formula; symmetry; case; theory; average nearest-neighbour interatomic distance [Å]; minimum first-shell distance around Au [Å]; distance from Au to its farthest first-shell neighbor [Å]
AuCuSn8; No. 21; +1% biaxial strain in the (001) plane, other dimensions held; DFT-PBE; 2.834; 2.921; 2.959